{"formula": "adsorbate-free CoSi₂(111) cut to expose an intact Si-Co-Si sandwich layer", "case": "surface Co atom (bonded to H and 7 Si; 0.6 Å below the adsorbate-free surface's top heavy atom) beside reacted H2S (split into SH (on Co and Si) and H (on Co)), areal coverage of 0.91 per square nanometer", "xc": "PBEsol ΔSCF on r2SCAN+rVV10 geometries", "remark": "its lab check passed, but had no case like this; its calibration, in a metal, may not carry over; other products may be lower", "Fermi-referenced Co 2p3/2 XPS binding energy calibrated to a single measured peak [eV]": 778.58}
{"formula": "adsorbate-free Co (0001) facet", "case": "surface Co atom (bonded to H and 9 Co; level with the adsorbate-free surface's top heavy atom; one of 4 alike) beside reacted SiH3(NiPr2) (split into C6H15NSi (on Co) and 2 × H (on Co)), areal coverage of 1.19 per square nanometer", "xc": "r2SCAN ΔSCF on r2SCAN+rVV10 geometries", "remark": "its lab check passed, but had no case like this; its calibration, in a metal, may not carry over; other products may be lower; about the mean of a spin-split line", "Fermi-referenced Co 2p3/2 XPS binding energy calibrated to a single measured peak [eV]": 778.38}